CuAlSnSe4 (space group I-4, tetragonal) was studied in DD-r²SCANH with spin-orbit coupling, where its excess of the least direct gap over the band gap by DD-r2SCANH equals 0.00 eV.
Rb2WSe4 (space group Pnma) was studied in DD-r²SCANH with spin-orbit coupling, where its excess of the least direct gap over the band gap by DD-r2SCANH equals 0.00 eV.
Within DD-r²SCANH, S2O5F2 (space group P-421c, tetragonal) is found to have an excess of the least direct gap over the band gap by DD-r2SCANH of 0.00 eV.
Dy2O2(CN2) (space group P-3m1, trigonal) was studied in DD-r²SCANH (remark: 4f levels left out), where its excess of the least direct gap over the band gap by DD-r2SCANH equals 0.00 eV.